crystal, space group, case, method, ΘD (elastic) [K]
Eu2Li2Te2HF, P2_1/m, 2/2 superlattice, DFT-r2SCAN, 253.5
ordered SrGe0.25Si0.75, Pmm2, -, PET-MAD-S 1.6 (machine-learned potential), 321.9
BaMg2Co, Cmcm, -, MACE-MPA-0 (machine-learned potential), 259.9
ordered Sr0.5Ca0.5O, R-3m, 1/1 superlattice, DFT-PBEsol, 521.6
YGaSi2, P4/mmm, -, DFT-PBEsol, 373.5
V4AlInC2, P-6m2, 1/1 superlattice, PET-MAD-S 1.6 (machine-learned potential), 594.0
MoWPt4Co2, Amm2, 1 + 1 superlattice, SevenNet-l3i5 (machine-learned potential), 233.7